Computed values

With RPBE on r²SCAN geometries, we obtain for Ni migration by the vacancy mechanism in NbN [P-6m2] (on Nb's site, paired with a vacancy of Nb) (remark: the same calculation in r2SCAN missed its lab check) a Q at fixed vacancy concentration of 1.99 eV.

Calculations on gaseous Si(O)Me (name: methyloxosilicon) with binary-encounter-Bethe (BEB) theory on G0W0 levels//ωB97X-D3(BJ) (remark: not checked against measurements) yield a Maxwellian electron-impact ionization rate coefficient at Te = 2 eV of 2e-16 m³/s, a Maxwellian electron-impact ionization rate coefficient at Te = 3 eV of 1.6e-15 m³/s, a Maxwellian electron-impact ionization rate coefficient at Te = 5 eV of 1.1e-14 m³/s and a Maxwellian electron-impact ionization rate coefficient at Te = 10 eV of 5.6e-14 m³/s.

With r2SCAN meta-GGA, we obtain for the carbon-chlorine pair (C_Si–Cl_C) in 4H-SiC (on the hexagonal site of C and the quasi-cubic site of Si, net spin 0 μB at charge +1 and 1 μB at charge 0) (remark: depends on the cell's size; such energies were too low in their lab check) a vertical photoionisation energy for electron release from charge state 0 of 1.16 eV and a classical (Franck-Condon) emission energy for radiative hole capture at charge 0 of 1.45 eV.

With RPBE, we obtain for diffusion of the pair of substitutional Al and a vacancy on Ti sites in bulk C54 TiSi2 (remark: not checked against measurements) an activation energy for migration of 3.77 eV.

With r²SCAN+rVV10, we obtain for an isolated slab with 8 metal-atom layers built from bulk ferroelectric Pca21 HfO₂ in the (011) orientation (polar axis c, with 3 HCl taken up on each face per 37 Å² cell) (remark: not checked against measurements; the bare film is only metastable; it may have no barrier to the lower form; some molecules are loosely bound and turn easily; sensitive to the arrangement of H; only metastable) a Δ(E_vac − E_VBM) relative to the bare film (bulk VBM, mean of the two faces) of 1.71 eV.

Calculations on Al on B's site next to a vacancy of N in h-BN [P63/mmc] (at the measured lattice, charge 0, spin 1/2, about C2 symmetry, nucleus: N with 3 B at 1.45 Å, 3.13 Å from the atom with the most spin, mean of 2 alike) with HSE06 hybrid DFT yield a ¹⁴N isotropic hyperfine coupling constant of 1.79 MHz, a ¹⁴N dipolar HFCC A_dip (A∥ = A_iso + 2A_dip) of 0.52 MHz, a quadrupolar coupling constant CQ for nitrogen-14 of -0.07 MHz, a Voronoi spin population of the atom of 0.010 electrons, a l = 0 projected spin population in the atom's PAW sphere of 0.001 electrons and a p-orbital spin population in the atom's PAW sphere of 0.005 electrons.

With r²SCAN+rVV10, we obtain for the ligand transfer F* + Al(NMe2)3 → NMe2* + AlF(NMe2)2, which hands NMe2 to a top Zn atom (originally bonded to 4 F and 1 O) on fluorinated wurtzite ZnO (101̄0) surface with an F coverage of 11.9 nm⁻² (1.34 nm² cell) (remark: its electronic state is in doubt; the surface is metastable, as it has a lower form) a ZPE correction to Ea (from the adsorbed state) of -0.02 eV, a zero-point correction to the apparent activation barrier, measured from the separated reactants of -0.02 eV and a zero-point energy contribution to the adsorption energy prior to reaction of 0 eV.

Calculations on a single adsorbed aluminum atom on (100)-oriented copper strained 3% in biaxial tension with r²SCAN+rVV10 yield an energy change for site exchange with a surface atom of -0.246 eV.